First-principles data

## Ac2SiI2 (space group #164)
rMS-RPBEl results
average electron effective mass: 0.34 m0

## ZnAu2SiS3Se (space group #8)
WC results
average electron effective mass: 0.43 m0

## AsS2 (space group #12), +2% uniaxial strain along [010], other dimensions held
r2SCAN+D3(BJ) results
average electron effective mass: 0.60 m0

## PbH3BrClF (space group #62)
DFT-LDA results
average electron effective mass: 1.45 m0

## ZnAlInS2Te2 (space group C2)
WC results
remark: doubtful
average electron effective mass: 0.23 m0

## ordered Y2Ga0.5Al0.5N3 (space group #12), on the lattice of Y4GaScN6
r2SCAN meta-GGA results
average electron effective mass: 0.36 m0

## Sb3AuO6 (space group #10)
r2SCAN meta-GGA results
average electron effective mass: 0.90 m0

## ZnNi3O7 (space group #148), +1% biaxial strain in the (0001) plane
r2SCAN meta-GGA results
average electron effective mass: 1.57 m0

## ZrPbN2 (space group #166)
r2SCAN meta-GGA results
average electron effective mass: 2.03 m0

## Al2CaTe4 (space group #111)
DFT-LDA results
average electron effective mass: 0.21 m0

## C20H10F8O4 (space group #2)
rVV10 results
average electron effective mass: 4.30 m0

## Ba2SrS3 (space group P-3m1)
r2SCAN meta-GGA results
average electron effective mass: 0.44 m0